Computed values

Crystal & System & Method & Remark & Result \\
\hline
Si(110) surface with each topmost Si atom bonded to one F atom & etch step (*Si)(*SiF)2SiF + HF(g) → (*Si)(*SiF)SiF2 + *SiHF (HF breaking the Si-Si chain bond), periodic slab with a lateral area of 1.25 nm² & transition-state theory on HSE06-D3(BJ)//r2SCAN+rVV10 & r2SCAN+rVV10 missed its lab check on barriers & base-10 logarithm of the reaction rate in s⁻¹ per unoccupied site, starting from the gaseous reactant at 1 Torr and 25 °C -28.5; base-10 logarithm of the reaction rate in s⁻¹ per unoccupied site, starting from the gaseous reactant at 1 Torr and 250 °C -15.0; base-10 logarithm of the reaction rate in s⁻¹ per unoccupied site, starting from the gaseous reactant at 1 Torr and 600 °C -7.7; log10 of the forward rate constant (s⁻¹) at 25 °C, starting from the adsorbed reactant -22.1 \\
silanol-terminated SiO$_{2}$(101) in the α-cristobalite structure, α$_{OH}$ = 4.9 OH/nm² (single silanols only) & reaction O-SiH3* + N2H4 → O-SiH2(NHNH2)* + H2 (co-reactant's ligand exchange; following O-H* + SiH3(NiPr2) → O-SiH3* + HNiPr2; the grafted Si is bonded to one O of the surface), 1.63 nm² slab cell & transition-state theory on ωB97M-V//r2SCAN+rVV10 & r2SCAN+rVV10 missed its lab check on barriers; a higher saddle may lie on the way & log₁₀ of the rate of crossing the barrier from the gas, per free site, in s⁻¹, at p = 1 Torr and T = 100 °C -8.5; log₁₀ of the rate of crossing the barrier from the gas, per free site, in s⁻¹, at p = 1 Torr and T = 200 °C -6.7; log₁₀ of the rate of crossing the barrier from the gas, per free site, in s⁻¹, at p = 1 Torr and T = 300 °C -5.6; log₁₀ of the rate of crossing the barrier from the gas, per free site, in s⁻¹, at p = 1 Torr and T = 400 °C -4.7; base-10 logarithm of the rate constant (s⁻¹) at 100 °C, with the adsorbed state as the initial state -7.2; base-10 logarithm of the rate constant (s⁻¹) at 200 °C, with the adsorbed state as the initial state -3.2 \\